compound; symmetry; method; bulk over shear modulus; longitudinal sound speed [km/s]; transverse sound speed [km/s]; mean sound speed [km/s]; Debye temperature [K]; minimum lattice thermal conductivity [W/(m K)]
C9H4Cl6O4; #4; r²SCAN+rVV10; 1.67; 3.32; 1.91; 2.13; 260; 0.67